Cd3SeSnTe3 [#123]
functional: HSE06
theoretical energy gap: 0.00 eV

Pb3S3SeSn [#47]
functional: optB88-vdW
theoretical energy gap: 0.00 eV

Mg3PtAl3Ge2 [P-62m]
functional: HSE06
theoretical energy gap: 0.00 eV

CaZnSn [F-43m]
functional: vdW-DF
theoretical energy gap: 0.00 eV

Sr2AuP [R-3m]
functional: LDA
theoretical energy gap: 0.32 eV

B2AsP [R3m], 2 + 2 superlattice
functional: HSE06
theoretical energy gap: 1.73 eV

chalcopyrite zinc tin phosphide [#122]
functional: revTPSS
theoretical energy gap: 0.97 eV
measured: band gap = 1.45 eV (298 K)

ZrAuCu2 [Pmm2]
functional: HSE06
theoretical energy gap: 0.00 eV

CuC2NH2Br [P-1], -1.2% biaxial strain in the (010) plane
functional: r²SCAN+D3(BJ)
theoretical energy gap: 1.03 eV

Al3Ga2Ta [#115]
functional: HISS
theoretical energy gap: 0.00 eV

Hg3LaSi [#42]
functional: PBEsol
theoretical energy gap: 0.00 eV

Al3As2BN2 [#156]
functional: HSE06
theoretical energy gap: 0.00 eV

Bi2CsRbS4 [#5]
functional: HSE06
theoretical energy gap: 2.63 eV

MoNbPd [#129], under biaxial strain of +1% in the (001) plane
functional: HSE06
theoretical energy gap: 0.00 eV

NbMoGe2Si2 [Amm2]
functional: HSE03
theoretical energy gap: 0.00 eV

Al2GaN4Sc [#156], -1% [0001] uniaxial strain
functional: mBEEF
theoretical energy gap: 3.50 eV

chalcopyrite AgInS2 [I-42d], -1% uniaxial strain along [100]
functional: HSE06
theoretical energy gap: 1.52 eV
measured: unstrained AgInS2 (chalcopyrite, I-42d): band gap = 1.87 eV (300 K)

Cu2PbSe4Zn [#82], at 4 GPa
functional: HISS
remark: doubtful
theoretical energy gap: 0.62 eV

ruthenium (Ru) [#63]
functional: HSEsol+SOC
theoretical energy gap: 0.00 eV
measured: Ru (phase not stated): band gap = 0 eV (a metal, no gap)

Al3As3InP [#156]
functional: r2SCAN
theoretical energy gap: 1.42 eV

AlIn3Si2S2 [C2]
functional: HSE06
theoretical energy gap: 1.61 eV

BaCdF4 [Cmcm]
functional: LDA
theoretical energy gap: 3.49 eV

Al7As2Sb5 [#160]
functional: HSE06
theoretical energy gap: 1.06 eV

SrCaLi [P4/nmm]
functional: r²SCAN+D3(BJ)
theoretical energy gap: 0.00 eV